Simulation summary

Q: What does self-consistent phonons (a learned potential corrected by r²SCAN, on DFT's structure as the potential relaxed it when warm) give for Ca2Cu2Ga (space group Immm) (temperature: 300)?
A: The SCPH lowest static phonon frequency of the superlattice at 300 K with an interatomic potential corrected to the r2SCAN level is 35 cm-1, the static frequency of the softest cell-doubling mode at 300 K (SCPH, r2SCAN-corrected potential) is 62 cm-1, the static frequency of the lowest Γ-point optical phonon at 300 K from SCPH with an r2SCAN-corrected potential is 101 cm-1, the degree of anharmonicity at 300 K with zero-point vibrations included (SCPH, ML potential corrected to r2SCAN) is 0.27, the V(300 K) from SCPH with an ML potential corrected to r²SCAN is 20.85 Å^3/atom and the F_vib(300 K, SCPH, r2SCAN-corrected MLIP) is -35.2 meV/atom.